| formula | space group | case | theory | remark | result |
|---|---|---|---|---|---|
| BiY2O2 | I4/mmm | +3% axial strain in the [100] direction | mBEEF | doubtful | E_strained − E_unstrained 3.951 meV/atom |
| AlGaB3N5 | R3m | (0001) in-plane biaxial strain of -0.75% | HSEsol | - | calculated smallest valence-to-conduction band gap at the same k-point 4.713 eV; E_strained − E_unstrained 1.853 meV/atom; average in-plane stress (tensile positive) -5.247 GPa |
| Ag2MgBaSi | I-4m2 | - | HSE06 | - | elastic tensor component C33 64.18 GPa; elastic tensor component C44 22.55 GPa; ν_VRH 0.347; polycrystalline longitudinal elastic wave velocity vl 3.537 km s⁻¹; polycrystalline transverse sound velocity 1.710 km s⁻¹; θD^el 198.2 K |
| GaPdRuZr | F-43m | - | HSE06 | - | volume 15.8 A^3/atom |
| InSr3O | Pm-3m | - | HSE06 | - | DOS near EF (about ±0.2 eV) 0.702 states/eV per atom |
| SnPtSb | Pmn21 | - | GGA-PBEsol | without LO-TO splitting | ω_max(Γ) 191 1/cm |
| CuPd2Nb | P4/mmm | - | HISS | doubtful: it relaxed to a cell whose proportions differ from the given one's by over 8% | DOS near EF (about ±0.2 eV) 0.370 states/eV per atom; near-EF spin polarization 84.62 %; G_VRH 36.79 GPa; Hill-averaged Young's modulus 102.5 GPa; elastic tensor component C11 200.1 GPa; elastic tensor component C12 120.2 GPa |
| Ag3Pd5 | Cmmm | - | AM05 | - | DOS near EF (about ±0.2 eV) 0.858 states/eV per atom |
| GaAg2BO4 | I-4 | - | HSE06 | - | volume 11.3 A^3/atom |
| AuSeH | P-1 | - | HSE06+D3(BJ) | - | enthalpy of formation 0.05 eV atom⁻¹ |
| CuKCs4O2Te | P4/mmm | - | r²SCAN | doubtful | mh* (harmonic average over directions) 2.378 m_e |
| Ga4Ba2Te5Se3 | Pm | - | HSE06 | - | mass per unit volume 5.041 g/cc; mean NN distance 2.644 Å; unit-cell edge length a 6.616 Å; lattice parameter b 11.97 Å; cell parameter along the c axis 6.689 Å; angle between the a and c axes of the conventional cell 117.3 degrees |
| InScAl3N5 | R3m | +1.2% uniaxial strain along [0001] | GGA-PBEsol | - | minimum optical phonon frequency ω_min at the Γ point (imaginary modes negative) 68.71 1/cm; mean electronic dielectric constant ε∞ 5.825; isotropically averaged refractive index n(λ → ∞) 2.413 |
| AgBa2O2F | R-3m | - | GGA-PBEsol | doubtful | conduction-band effective mass 0.93 m_e |
| Ag2Cu2TiTe4 | I-42m | - | HSE06 | - | calculated energy gap 1.64 eV |
| AgPt4Sr | F-43m | - | HSE06 | - | DOS near EF (about ±0.4 eV) 0.436 states/eV per atom; maximum phonon frequency at Γ (simulation cell) 222.9 1/cm |